* AlNb₆V (Cmmm, No. 65): DFT (r2SCAN) heat of formation -0.08 eV/atom
* Au₂SiY (Cmcm, No. 63): DFT (r2SCAN) heat of formation -0.71 eV/atom
* S₈SnTi₄ (R3̄m, No. 166): DFT (r2SCAN) heat of formation -1.38 eV/atom
* HfAuZn2 (Cmcm): DFT (r2SCAN) heat of formation -0.35 eV/atom
* HNa₃O₂ (Ima2, No. 46): DFT (r2SCAN) heat of formation -1.34 eV/atom
* BiCSc₃ (Cmmm, No. 65): DFT (r2SCAN) heat of formation -0.77 eV/atom
* C₁₂H₁₀Na₂O₆P₂ (C2/c, No. 15): r2SCAN+rVV10 heat of formation -0.74 eV/atom
* KBOF2 (P21/c): DFT (r2SCAN) heat of formation -2.99 eV/atom
* Ba₂GaGe₃Mg₄ (P4̄m2, No. 115): DFT (r2SCAN) heat of formation -0.49 eV/atom
* Ce₂LaPb₃Pd₂Rh (Amm2, No. 38): DFT (r2SCAN) heat of formation -0.80 eV/atom
* TaNi6Sn (P4/mmm): DFT (r2SCAN) heat of formation -0.24 eV/atom
* ZrTi3Se6 (R-3): DFT (r2SCAN) heat of formation -1.39 eV/atom